Calculated properties

Q: What does DFT-PBEsol give for MoNbN2 in P-6m2 (+2.25% shear strain between [0001] and [11-20])?
A: The mean nearest-neighbour distance is 2.138 angstrom, the shortest bond length from N to its first coordination sphere is 2.124 angstrom and the longest N–neighbour distance in the first coordination sphere is 2.195 angstrom.

Task: estimate the TPSS result for NbTa5IrPt in No. 25.
Answer: density of states N(E) averaged over approximately EF ± 0.2 eV 0.718 states/eV per atom

Q: What does DFT-PBEsol give for Co4Cu3Al7 in P3m1?
A: The net spin moment is 0.2 μB per atom.

Q: What does rSCAN give for CrTi2HfN4 in Pmmm (+2% biaxial strain in the (001) plane)?
A: The net spin moment is 0.3 μB per atom.

When BaTiO3 (P4mm) is measured, the electron mass is 6.5 m_e (n-type).
Task: estimate the DFT-PBE result for tetragonal BaTiO3 (P = 2.5 GPa).
Answer: conduction-band effective mass 0.63 m0

Task: estimate the SevenNet-l3i5 (machine-learned potential) result for Hf2NbO6 in No. 164.
Answer: atomic volume 11 Å³/atom

Task: estimate the WC result for alpha-quartz SiO2 (uniaxial [0001] strain of +1%).
Answer: energy difference ΔE with respect to the unstrained lattice 0.253 meV per atom and σ_uniaxial (tensile > 0) 0.897 GPa

Q: What does PET-MAD-S 1.6 (machine-learned potential) give for Ge2SiC in No. 115 ((001) biaxial strain, ε = +2%)?
A: The energy difference ΔE with respect to the unstrained lattice is 7.381 meV per atom and the ⟨σ∥⟩ (tension positive) is 3.494 GPa.